PBE+U run on Co3 Fe1 Te8 (R-3, #148) finished: near-Fermi-level density of states (DOS, window half-width ≈ 0.4 eV) = 0.253 states/eV per atom, spin polarization near the Fermi level = 81.06 %, maximum spin magnetic moment on a single atom = 2.417 μB
DFT (PBE) run on ordered Zn₀.₈Hg₀.₂S (I-4m2, #119) finished: volume = 21.4 Å³/atom
revPBE run on B2 CuPd, -1% biaxial strain in the (001) plane finished: Fermi-surface average of vF = 3.710 10⁵ m/s, strain energy per atom = 0.923 meV per atom
DFT (r2SCAN) run on ordered Ge₀.₅Si₀.₅O₂ (P-3m1, #164) finished: calculated band gap = 4.43 eV
MACE-MPA-0 (machine-learned potential) run on HgSiBi2 (P3m1) finished: bulk modulus = 28 GPa
DFT (PBEsol) run on Pt2NiCu9 (P4/mmm), +1.2% shear strain between [001] and [100] (remark: doubtful) finished: near-Fermi-level density of states (DOS, window half-width ≈ 0.4 eV) = 0.485 states/eV per atom, shear stress = 1.089 GPa
DFT (PBEsol) run on Ge2 Ir1 Pt3 Si2 (Pm, #6), -1.5% biaxial strain in the (010) plane finished: maximum first-shell bond length around iridium = 2.933 angstrom, lattice strain perpendicular to the (010) planes = 1.903 %
DFT (PBE) run on antiperovskite Co₃SnC, +2.4% biaxial strain in the (001) plane, other dimensions held finished: magnetization M = 0.42 Bohr magnetons per atom